Calculated properties

- tetragonal ordered SnS0.5Se0.5 in P4/mmm, uniaxial strain ε = +1.6% along [100]: PBE atomic volume 26.5 Å³ per atom
- AlB2-type YB2, +2.4% isotropic strain within the (0001) plane: PET-OMat-S (machine-learned potential) (remark: without LO-TO splitting) top zone-centre optical mode 558 1/cm